Simulation summary

Q: What does r2SCAN ΔSCF give for the (Te(Si)–O(i)) defect complex in diamond cubic Si (charge 0, atom: Te with 4 Si at 2.60 to 2.69 Å and 1 O at 3.05 Å, part of the defect) (remark: such values missed their lab check, which had only other elements; one k-point can split like atoms by about 0.3 eV)?
A: The initial-state contribution to the Te 3d core-level shift relative to substitutional Te on the Si site in charge state +2 is -1.21 eV.